Computed values

compound & space group & method & mean atomic volume [Å3/atom] \\
\hline
zinc indium oxide Zn$_5$In$_2$O$_8$ & I$\bar{4}$m2, #119 & SevenNet-0 (machine-learned potential) & 14 \\